Relaxed structures from a DFT study of Fe on In's site at the In core of the 30° Shockley partial in InP (F-43m)

They can include metastable forms and reference structures, such as a clean host or a free molecule. Learned potentials proposed many of the starting structures, and made any amorphous part.

The defect in the dipole's cell (FeIn287P288, net moment 5 μB), relaxed in r2SCAN:
576
Lattice="22.3452 -20.4671 0.9988 21.172 20.4671 -0.9253 0 0 16.707" pbc="T T T"
P 13.002 9.791 -0.405
In 27.55 7.217 -0.255
P 27.515 9.774 -0.256
In 15.432 10.631 -0.275
In 29.911 10.642 -0.34
P 17.895 6.386 -0.228
P 25.143 6.371 -0.195
In 20.314 7.225 -0.192
P 20.284 9.781 -0.206
In 22.698 10.628 -0.202
P 15.466 13.192 -0.248
P 22.699 13.185 -0.161
In 17.89 14.043 -0.171
In 25.105 14.036 -0.197
In 25.218 3.815 -0.136
P 17.965 16.601 -0.076
P 25.13 16.593 -0.113
In 20.388 17.472 -0.054
In 15.859 0.441 0.033
In 22.94 0.408 0.022
P 13.522 -0.48 0.14
In 27.983 -3 0.234
In 13.549 -3.036 0.294
P 30.526 -7.228 0.391
P 32.975 -3.741 0.368
In 11.178 -6.569 0.486
In 32.947 -6.32 0.484
P 11.226 -4.052 0.496
P 8.737 -7.282 0.622
In 6.346 -3.003 0.741
In 35.416 -2.924 0.849
P 6.393 -0.438 0.875
In 4.059 0.477 0.995
P 42.964 -0.437 1.101
In 40.57 0.429 1.168
P 4.406 3.013 1.244
P 35.622 -0.391 1.278
In 6.859 3.838 1.305
P 6.92 6.393 1.421
In 35.93 3.888 1.519
P 9.976 -0.637 1.634
P 35.977 6.44 1.558
In 9.357 7.208 1.617
P 11.892 2.922 1.718
P 33.524 3.128 1.69
In 31.148 7.285 1.703
P 31.135 9.833 1.732
In 11.79 10.674 1.665
In 14.303 3.827 1.844
P 14.243 6.384 1.764
P 28.764 6.384 1.827
P 16.652 9.786 1.824
In 26.313 10.626 1.84
In 28.826 3.822 1.888
P 21.525 6.374 1.904
In 16.669 7.227 1.851
In 23.937 7.221 1.893
P 23.904 9.778 1.884
In 19.073 10.632 1.881
P 19.092 13.191 1.921
P 26.305 13.183 1.877
In 21.506 14.045 1.937
P 31.264 -0.454 1.979
P 19.184 2.97 1.952
P 26.427 2.964 1.956
In 21.597 3.818 1.968
P 21.567 16.604 2.03
In 23.977 17.472 2.002
P 24.174 -0.451 2.107
In 12.245 0.411 2.144
In 19.349 0.42 2.132
In 26.574 0.409 2.07
In 21.937 -16.61 2.248
P 24.359 -10.586 2.226
P 21.936 -3.871 2.25
P 16.946 -0.429 2.184
P 19.532 -17.478 2.299
P 22.007 -14.052 2.334
In 24.407 -13.16 2.318
In 19.655 -9.798 2.347
In 22.014 -6.435 2.31
In 17.103 -2.983 2.298
In 24.341 -3.003 2.267
In 33.509 0.661 2.332
In 17.208 -13.189 2.396
P 17.235 -10.635 2.416
In 26.816 -9.809 2.396
P 26.848 -7.251 2.382
P 19.59 -7.243 2.353
In 14.754 -6.406 2.448
P 14.709 -3.848 2.409
P 29.228 -3.842 2.355
In 31.649 -2.952 2.392
In 29.271 -6.399 2.458
In 9.963 -3.102 2.479
P 31.721 -10.684 2.561
In 12.381 -9.821 2.568
P 12.358 -7.27 2.611
P 34.161 -7.218 2.6
In 7.533 -6.434 2.719
In 36.596 -6.398 2.828
P 7.559 -3.882 2.779
In 7.825 0.433 2.805
P 36.658 -3.838 2.919
In 39.105 -3.006 3.018
P 2.975 -0.434 3.102
P 39.372 -0.457 3.237
In 0.587 0.442 3.162
In 36.981 0.375 3.35
P 8.134 2.933 3.378
P 37.1 2.959 3.572
In 10.591 3.728 3.745
P 10.582 6.312 3.729
In 34.779 7.269 3.664
In 32.381 3.987 3.806
P 32.349 6.516 3.795
In 12.999 7.215 3.834
P 13.002 9.788 3.773
In 29.929 10.657 3.832
In 27.558 7.235 3.917
P 27.527 9.792 3.919
In 15.428 10.637 3.903
P 15.454 13.2 3.929
P 15.526 2.97 3.97
P 30.037 2.968 3.963
In 17.955 3.814 4.026
In 25.218 3.819 4.037
P 17.888 6.372 3.952
P 25.152 6.377 3.978
In 20.308 7.221 3.987
P 20.286 9.78 3.971
In 22.701 10.633 3.976
P 22.715 13.193 4.014
In 17.88 14.043 4.011
In 25.124 14.053 3.98
In 30.123 0.387 4.107
P 22.815 2.965 4.062
P 17.944 16.6 4.113
P 25.19 16.616 4.062
In 20.365 17.467 4.127
P 20.585 -0.454 4.201
P 27.732 -0.453 4.197
In 15.661 0.424 4.235
In 22.976 0.412 4.186
P 23.13 -17.467 4.335
In 25.543 -16.588 4.33
In 20.728 -3.011 4.336
In 18.318 -16.627 4.397
P 25.615 -14.025 4.414
In 20.797 -13.208 4.43
In 23.233 -9.803 4.411
P 23.21 -7.246 4.43
In 18.385 -6.401 4.446
P 18.321 -3.846 4.377
P 25.564 -3.848 4.377
In 27.983 -2.995 4.419
P 13.221 -0.435 4.37
P 18.39 -14.065 4.474
In 28.045 -13.201 4.497
P 20.819 -10.649 4.457
P 28.064 -10.64 4.499
In 16.023 -9.801 4.518
P 15.981 -7.249 4.517
In 25.627 -6.403 4.461
P 32.988 -3.73 4.541
In 13.477 -2.987 4.476
P 13.618 -10.654 4.619
In 30.5 -9.794 4.621
P 30.528 -7.222 4.566
In 11.116 -6.36 4.672
In 32.949 -6.313 4.658
P 11.059 -3.768 4.69
P 8.733 -7.256 4.798
In 6.433 -2.994 4.909
In 35.456 -2.97 5.02
P 6.735 -0.433 4.999
In 4.291 0.441 5.135
In 33.595 0.653 5.131
P 42.884 -0.44 5.291
In 40.493 0.429 5.372
P 4.438 2.999 5.404
P 35.841 -0.472 5.483
In 6.879 3.824 5.461
P 6.926 6.386 5.581
In 35.954 3.894 5.678
P 35.98 6.444 5.741
In 9.358 7.211 5.784
In 11.785 10.676 5.837
P 11.839 2.888 5.926
P 33.566 3.104 5.863
P 14.228 6.36 5.946
In 31.142 7.297 5.901
P 31.135 9.842 5.912
In 14.273 3.796 6.033
In 28.816 3.831 6.03
P 28.759 6.391 6
In 16.657 7.215 6.027
P 16.646 9.777 5.998
In 26.313 10.62 6.017
P 19.193 2.967 6.125
P 26.419 2.969 6.13
In 21.604 3.818 6.143
P 21.528 6.373 6.078
In 23.94 7.219 6.066
P 23.904 9.776 6.06
In 19.069 10.626 6.056
P 19.094 13.185 6.092
P 26.299 13.176 6.059
In 21.509 14.046 6.107
P 31.471 -0.382 6.181
P 21.575 16.605 6.194
In 23.984 17.484 6.159
P 16.97 -0.44 6.28
P 24.149 -0.447 6.301
In 19.367 0.415 6.263
In 26.539 0.415 6.271
In 21.921 -16.613 6.43
P 21.928 -3.845 6.447
P 19.513 -17.48 6.476
P 22 -14.056 6.513
In 24.411 -13.191 6.515
P 24.439 -10.635 6.528
P 19.584 -7.239 6.542
In 21.997 -6.4 6.517
P 14.712 -3.859 6.534
P 29.259 -3.815 6.529
In 17.105 -2.993 6.453
In 24.339 -2.997 6.451
In 17.209 -13.19 6.575
P 17.21 -10.636 6.611
In 19.618 -9.794 6.553
In 26.862 -9.796 6.593
P 26.865 -7.235 6.561
In 14.762 -6.415 6.604
In 29.289 -6.377 6.636
In 31.682 -2.906 6.569
In 12.103 0.404 6.565
P 31.715 -10.682 6.73
In 12.385 -9.826 6.7
P 12.363 -7.277 6.699
P 34.157 -7.218 6.776
In 7.528 -6.449 6.907
In 9.927 -3.101 6.919
In 36.592 -6.402 7.017
P 7.527 -3.901 7
P 36.645 -3.845 7.127
In 39.085 -2.994 7.208
P 3.009 -0.419 7.191
In 7.681 0.452 7.232
In 0.61 0.439 7.279
P 39.312 -0.442 7.462
In 36.919 0.453 7.606
P 8.086 2.972 7.58
P 9.931 -0.627 7.744
P 37.1 3.008 7.762
In 34.764 7.28 7.842
In 10.557 3.749 7.941
P 10.569 6.328 7.907
P 12.995 9.792 7.949
In 32.367 3.903 7.954
P 32.355 6.457 7.962
In 12.992 7.219 8.01
In 29.916 10.642 8.014
P 15.556 2.973 8.142
P 30 3.001 8.129
P 17.896 6.383 8.126
In 27.552 7.218 8.098
P 20.284 9.781 8.147
P 27.519 9.775 8.098
In 15.428 10.631 8.079
P 15.464 13.192 8.105
In 30.179 0.453 8.211
P 22.813 2.965 8.244
In 17.971 3.83 8.196
In 25.22 3.817 8.218
P 25.145 6.373 8.158
In 20.315 7.225 8.161
In 22.698 10.628 8.152
P 22.699 13.185 8.192
In 17.889 14.042 8.183
In 25.105 14.037 8.156
P 25.13 16.593 8.241
P 27.785 -0.435 8.343
P 17.965 16.6 8.277
In 20.388 17.471 8.299
P 20.537 -0.438 8.392
In 15.861 0.439 8.387
In 22.941 0.412 8.376
P 23.138 -17.472 8.502
In 25.557 -16.606 8.499
In 20.705 -2.99 8.523
P 13.523 -0.481 8.493
In 18.33 -16.619 8.583
P 25.627 -14.048 8.599
In 20.8 -13.206 8.611
P 20.821 -10.647 8.64
In 23.232 -9.797 8.635
P 23.217 -7.241 8.612
In 18.367 -6.392 8.629
In 25.635 -6.394 8.637
P 18.297 -3.835 8.559
P 25.578 -3.838 8.552
In 13.551 -3.037 8.648
In 27.998 -2.979 8.588
P 18.394 -14.059 8.654
In 28.056 -13.217 8.667
P 28.083 -10.652 8.691
In 15.991 -9.796 8.705
P 15.959 -7.239 8.701
P 30.527 -7.227 8.745
P 32.975 -3.74 8.722
P 13.581 -10.63 8.801
In 30.51 -9.799 8.804
In 11.18 -6.569 8.839
In 32.947 -6.32 8.837
P 11.228 -4.052 8.849
P 8.74 -7.282 8.975
In 6.346 -3.001 9.094
In 35.416 -2.927 9.203
P 6.392 -0.436 9.229
In 4.059 0.481 9.352
P 42.965 -0.438 9.456
In 40.569 0.425 9.522
P 35.62 -0.395 9.635
P 4.401 3.018 9.605
In 6.855 3.84 9.661
P 6.914 6.396 9.778
In 35.927 3.885 9.873
P 35.971 6.437 9.913
P 9.976 -0.637 9.986
P 33.522 3.127 10.044
In 9.354 7.21 9.972
In 11.784 10.674 10.021
P 11.891 2.922 10.07
P 14.242 6.383 10.116
In 31.15 7.286 10.058
P 31.139 9.834 10.087
In 14.302 3.826 10.196
In 28.828 3.825 10.242
P 28.765 6.386 10.182
In 16.669 7.226 10.204
In 23.938 7.221 10.247
P 16.651 9.785 10.177
P 23.905 9.779 10.237
In 19.072 10.632 10.234
In 26.314 10.626 10.193
P 26.306 13.183 10.23
P 31.264 -0.454 10.332
P 19.185 2.969 10.307
P 26.428 2.969 10.311
In 21.598 3.819 10.322
P 21.525 6.374 10.257
P 19.091 13.19 10.274
In 21.506 14.045 10.29
In 26.576 0.414 10.424
P 21.566 16.603 10.384
In 23.977 17.471 10.355
P 16.947 -0.43 10.538
P 24.176 -0.443 10.462
In 12.245 0.411 10.496
In 19.35 0.418 10.489
In 21.935 -16.617 10.605
P 21.931 -3.843 10.617
In 24.344 -2.994 10.623
P 19.53 -17.483 10.653
P 22.006 -14.06 10.69
In 24.419 -13.203 10.698
P 24.437 -10.645 10.744
In 19.617 -9.795 10.733
P 19.586 -7.24 10.713
P 26.855 -7.247 10.738
In 21.998 -6.398 10.696
P 29.232 -3.838 10.71
In 17.106 -2.984 10.654
In 31.652 -2.951 10.747
In 33.509 0.66 10.687
In 17.202 -13.194 10.753
P 17.209 -10.639 10.782
In 26.859 -9.806 10.775
In 14.757 -6.407 10.804
In 29.276 -6.395 10.814
P 14.711 -3.85 10.763
In 9.963 -3.103 10.832
P 31.711 -10.682 10.922
In 12.386 -9.821 10.926
P 12.361 -7.27 10.965
P 34.16 -7.218 10.954
In 7.534 -6.435 11.071
P 7.559 -3.882 11.131
In 36.595 -6.399 11.182
In 7.825 0.433 11.158
P 36.658 -3.839 11.274
In 39.105 -3.007 11.373
P 2.975 -0.435 11.456
In 0.587 0.44 11.518
P 39.372 -0.458 11.593
In 36.98 0.374 11.705
P 8.134 2.934 11.731
P 37.1 2.959 11.926
In 34.78 7.269 12.021
In 10.592 3.728 12.098
P 10.582 6.312 12.081
P 13.001 9.788 12.126
In 32.382 3.986 12.161
P 32.349 6.516 12.15
In 12.999 7.215 12.187
In 29.929 10.657 12.186
P 15.526 2.97 12.322
P 30.037 2.967 12.318
P 17.888 6.372 12.304
P 25.152 6.377 12.333
In 20.308 7.221 12.34
In 27.558 7.235 12.271
P 20.286 9.779 12.323
P 27.527 9.792 12.273
In 15.428 10.637 12.255
In 22.701 10.632 12.329
P 15.454 13.2 12.283
In 25.124 14.052 12.333
P 22.815 2.966 12.417
In 17.955 3.814 12.379
In 25.218 3.819 12.391
P 22.715 13.193 12.367
In 17.88 14.042 12.365
P 25.191 16.615 12.415
In 22.975 0.413 12.542
In 30.123 0.387 12.46
P 17.944 16.6 12.467
In 20.364 17.466 12.481
P 20.584 -0.452 12.564
P 27.732 -0.453 12.551
In 15.661 0.424 12.589
P 23.13 -17.468 12.693
In 25.544 -16.591 12.704
P 18.321 -3.845 12.736
P 25.564 -3.848 12.731
In 20.727 -3.008 12.708
P 13.221 -0.436 12.722
In 18.318 -16.627 12.75
P 18.39 -14.065 12.828
P 25.615 -14.029 12.806
In 20.797 -13.208 12.785
P 20.817 -10.65 12.821
P 23.21 -7.248 12.794
In 18.385 -6.4 12.807
In 25.627 -6.403 12.816
In 13.476 -2.987 12.829
In 27.982 -2.995 12.772
In 28.045 -13.202 12.859
P 28.061 -10.641 12.89
In 16.024 -9.8 12.89
In 23.231 -9.805 12.854
P 15.981 -7.249 12.876
P 30.528 -7.223 12.923
P 32.988 -3.73 12.897
P 13.619 -10.654 12.982
In 30.497 -9.795 12.992
In 11.116 -6.361 13.026
In 32.949 -6.313 13.013
P 11.059 -3.768 13.043
P 8.733 -7.256 13.151
In 6.434 -2.996 13.262
In 35.456 -2.969 13.375
P 6.738 -0.435 13.352
In 4.292 0.435 13.49
In 33.595 0.653 13.486
P 42.884 -0.441 13.646
In 40.494 0.432 13.727
P 35.842 -0.47 13.839
P 4.444 2.99 13.766
In 6.883 3.821 13.817
P 6.931 6.383 13.938
In 35.956 3.896 14.033
P 35.985 6.446 14.097
In 9.362 7.208 14.14
P 33.568 3.105 14.218
In 11.789 10.676 14.193
P 11.84 2.888 14.278
P 14.229 6.36 14.298
In 31.141 7.296 14.256
P 31.132 9.841 14.267
In 14.273 3.795 14.385
In 28.814 3.828 14.384
P 21.527 6.373 14.432
P 28.758 6.389 14.354
In 16.657 7.215 14.379
In 23.939 7.219 14.42
P 16.647 9.777 14.35
P 23.903 9.775 14.413
In 19.07 10.626 14.409
In 26.312 10.62 14.37
P 19.094 13.185 14.446
P 26.299 13.175 14.413
P 31.469 -0.383 14.535
P 19.191 2.97 14.48
P 26.417 2.965 14.485
In 21.603 3.818 14.497
In 21.509 14.045 14.461
P 21.574 16.604 14.548
In 23.983 17.481 14.512
P 16.968 -0.439 14.634
In 19.364 0.419 14.621
In 26.536 0.409 14.625
P 24.146 -0.455 14.655
P 19.515 -17.475 14.83
In 21.923 -16.607 14.786
P 21.932 -3.871 14.813
In 17.102 -2.991 14.809
In 24.335 -3.006 14.807
P 22.002 -14.048 14.869
In 17.215 -13.186 14.932
In 24.401 -13.152 14.894
In 19.655 -9.797 14.939
P 19.587 -7.242 14.902
P 26.858 -7.24 14.916
In 22.011 -6.434 14.902
P 14.71 -3.858 14.889
P 29.256 -3.819 14.883
In 31.679 -2.908 14.923
In 12.103 0.403 14.918
P 17.236 -10.633 14.978
P 24.357 -10.58 15.045
In 26.818 -9.799 14.973
In 14.76 -6.413 14.961
In 29.283 -6.382 14.991
P 31.721 -10.685 15.091
In 12.382 -9.826 15.058
P 12.361 -7.277 15.053
P 34.158 -7.218 15.13
In 7.527 -6.45 15.26
In 9.927 -3.102 15.272
In 36.593 -6.402 15.371
P 7.527 -3.902 15.353
P 36.646 -3.844 15.481
P 3.007 -0.423 15.544
In 39.085 -2.992 15.561
In 0.61 0.44 15.632
In 7.681 0.45 15.585
P 39.313 -0.44 15.816
P 8.09 2.969 15.934
In 36.924 0.46 15.959
P 9.932 -0.628 16.097
P 37.111 3.018 16.116
In 34.764 7.28 16.195
In 10.561 3.747 16.295
In 32.364 3.899 16.308
P 10.574 6.325 16.261
P 32.355 6.455 16.316
In 12.995 7.219 16.364
P 15.555 2.975 16.495
P 29.997 2.994 16.483
In 30.171 0.443 16.565
P 22.812 2.962 16.597
In 17.97 3.833 16.55
P 27.776 -0.451 16.697
P 20.536 -0.442 16.745
P 23.139 -17.471 16.856
In 18.342 -16.601 16.937
In 25.558 -16.604 16.852
P 25.561 -3.871 16.905
P 18.295 -3.836 16.913
In 20.706 -2.996 16.876
P 18.418 -14.035 17.008
P 25.629 -14.046 16.952
In 20.826 -13.159 16.964
In 28.058 -13.218 17.021
P 28.081 -10.655 17.045
P 20.99 -10.586 16.993
Fe 23.231 -9.798 16.988
P 23.214 -7.423 16.964
In 18.366 -6.393 16.982
In 25.599 -6.437 16.991
In 15.996 -9.797 17.06
P 15.957 -7.239 17.055
P 13.584 -10.63 17.155
In 30.508 -9.8 17.159
